- Zr3IrPtAuZn3 [P-6], 193Ir Mössbauer spectrum: r²SCAN iridium isomer shift referenced to metallic iridium 1.97 mm/s